C12H24CaCl2N6O7 in C2, conduction electrons
functional: r2SCAN with spin–orbit coupling
remark: The electrons are so heavy that they may hop rather than move in bands, which the calculation assumes
Seebeck coefficient S at T = 900 K and doping concentration 1e+18 cm⁻³: -794 uV/K
Seebeck coefficient S at T = 900 K and doping concentration 1e+19 cm⁻³: -596 uV/K
Seebeck coefficient S at T = 900 K and doping concentration 1e+20 cm⁻³: -397 uV/K
Seebeck coefficient S at T = 900 K and doping concentration 1e+21 cm⁻³: -194 uV/K

lanthanum yttrium oxide (La11Y5O24) in C2, conduction electrons
functional: r2SCAN with spin–orbit coupling
Seebeck coefficient S at T = 900 K and doping concentration 1e+18 cm⁻³: -584 uV/K
Seebeck coefficient S at T = 900 K and doping concentration 1e+19 cm⁻³: -387 uV/K
Seebeck coefficient S at T = 900 K and doping concentration 1e+20 cm⁻³: -198 uV/K
Seebeck coefficient S at T = 900 K and doping concentration 1e+21 cm⁻³: -43 uV/K

Sr3ZnSb2O9 in P-3m1, conduction electrons
functional: HSE06 with spin–orbit coupling
Seebeck coefficient S at T = 900 K and doping concentration 1e+18 cm⁻³: -458 uV/K
Seebeck coefficient S at T = 900 K and doping concentration 1e+19 cm⁻³: -264 uV/K
Seebeck coefficient S at T = 900 K and doping concentration 1e+20 cm⁻³: -101 uV/K

barium strontium oxide (Ba2SrO3) in Immm, conduction electrons
functional: r2SCAN with spin–orbit coupling
Seebeck coefficient S at T = 900 K and doping concentration 1e+18 cm⁻³: -651 uV/K
Seebeck coefficient S at T = 900 K and doping concentration 1e+19 cm⁻³: -453 uV/K
Seebeck coefficient S at T = 900 K and doping concentration 1e+20 cm⁻³: -262 uV/K
Seebeck coefficient S at T = 900 K and doping concentration 1e+21 cm⁻³: -99 uV/K

C3H9Li2NO7S in P-1, free holes
functional: r2SCAN with spin–orbit coupling
remark: The holes are so heavy that they may hop rather than move in bands, which the calculation assumes
Seebeck coefficient S at T = 900 K and doping concentration 1e+18 cm⁻³: 871 uV/K
Seebeck coefficient S at T = 900 K and doping concentration 1e+19 cm⁻³: 673 uV/K
Seebeck coefficient S at T = 900 K and doping concentration 1e+20 cm⁻³: 474 uV/K
Seebeck coefficient S at T = 900 K and doping concentration 1e+21 cm⁻³: 277 uV/K

bismuth niobium oxide (Bi4Nb2O11) in P-1, conduction electrons
functional: r2SCAN with spin–orbit coupling
Seebeck coefficient S at T = 900 K and doping concentration 1e+18 cm⁻³: -712 uV/K
Seebeck coefficient S at T = 900 K and doping concentration 1e+19 cm⁻³: -514 uV/K
Seebeck coefficient S at T = 900 K and doping concentration 1e+20 cm⁻³: -315 uV/K
Seebeck coefficient S at T = 900 K and doping concentration 1e+21 cm⁻³: -114 uV/K

CuSbAs2 in I-42d, holes
functional: r2SCAN with spin–orbit coupling
remark: The undoped crystal's own electrons and holes change the coefficient by 10 μV/K or more up to 10²⁰ per cm³ at 300 K, up to 10²⁰ at 600 K and up to 10²¹ at 900 K, and the second set's often at heavier doping and lower temperature too. Those values hang on the overlap, and on giving electrons and holes the same relaxation time. r2SCAN can close a real gap. HSE06 gives these bands no gap
Seebeck coefficient S at T = 900 K and doping concentration 1e+18 cm⁻³: 0 uV/K
Seebeck coefficient S at T = 900 K and doping concentration 1e+19 cm⁻³: 1 uV/K
Seebeck coefficient S at T = 900 K and doping concentration 1e+20 cm⁻³: 16 uV/K
Seebeck coefficient S at T = 900 K and doping concentration 1e+21 cm⁻³: 69 uV/K

LaGaOS2 in Pbcm, free holes
functional: r2SCAN with spin–orbit coupling
Seebeck coefficient S at T = 900 K and doping concentration 1e+18 cm⁻³: 718 uV/K
Seebeck coefficient S at T = 900 K and doping concentration 1e+19 cm⁻³: 520 uV/K
Seebeck coefficient S at T = 900 K and doping concentration 1e+20 cm⁻³: 321 uV/K
Seebeck coefficient S at T = 900 K and doping concentration 1e+21 cm⁻³: 128 uV/K

hafnium aluminum carbide (HfAl4C4) in P-3m1, conduction electrons
functional: r2SCAN with spin–orbit coupling
remark: The undoped crystal's own electrons and holes change the coefficient by 10 μV/K or more up to 10²⁰ per cm³ at 300 K, up to 10²¹ at 600 K and up to 10²¹ at 900 K, and the second set's often at heavier doping and lower temperature too. Those values, of which some even have their sign reversed, hang on the overlap, and on giving electrons and holes the same relaxation time. r2SCAN can close a real gap. HSE06 gives these bands no gap
Seebeck coefficient S at T = 900 K and doping concentration 1e+18 cm⁻³: -2 uV/K
Seebeck coefficient S at T = 900 K and doping concentration 1e+19 cm⁻³: -2 uV/K
Seebeck coefficient S at T = 900 K and doping concentration 1e+20 cm⁻³: -3 uV/K
Seebeck coefficient S at T = 900 K and doping concentration 1e+21 cm⁻³: -17 uV/K

strontium lanthanum niobium oxide (Sr2LaNbO6) in P2_1/c, free holes
functional: r2SCAN with spin–orbit coupling
remark: The holes are so heavy that they may hop rather than move in bands, which the calculation assumes
Seebeck coefficient S at T = 900 K and doping concentration 1e+18 cm⁻³: 855 uV/K
Seebeck coefficient S at T = 900 K and doping concentration 1e+19 cm⁻³: 657 uV/K
Seebeck coefficient S at T = 900 K and doping concentration 1e+20 cm⁻³: 458 uV/K
Seebeck coefficient S at T = 900 K and doping concentration 1e+21 cm⁻³: 260 uV/K

triclinic CaGe2O5, free holes
functional: HSE06 with spin–orbit coupling
Seebeck coefficient S at T = 900 K and doping concentration 1e+18 cm⁻³: 808 uV/K
Seebeck coefficient S at T = 900 K and doping concentration 1e+19 cm⁻³: 610 uV/K
Seebeck coefficient S at T = 900 K and doping concentration 1e+20 cm⁻³: 411 uV/K
Seebeck coefficient S at T = 900 K and doping concentration 1e+21 cm⁻³: 212 uV/K

CsSbS2 in P21/c, holes
functional: HSE06 with spin–orbit coupling
Seebeck coefficient S at T = 900 K and doping concentration 1e+18 cm⁻³: 790 uV/K
Seebeck coefficient S at T = 900 K and doping concentration 1e+19 cm⁻³: 592 uV/K
Seebeck coefficient S at T = 900 K and doping concentration 1e+20 cm⁻³: 393 uV/K
Seebeck coefficient S at T = 900 K and doping concentration 1e+21 cm⁻³: 191 uV/K